First-principles data

1. aqueous-phase [MoO₂(C₂H₃O₃)(OH)(H₂O)], distorted octahedral, singlet, ligand bound by 1 alcohol OH and 1 carboxyl O, protonated at coordinated alcohol O; ligand, in any protonation state: glycolate: B3LYP-D4/C-PCM with no outer waters Mo–O(carboxyl) bond length 2.030 Å, bond length from Mo to the ligand's alcohol OH 2.309 Å, length of the terminal Mo–oxo bond 1.701 Å, bond length R(Mo–OH) 1.901 Å, r(Mo–O_water) 2.391 Å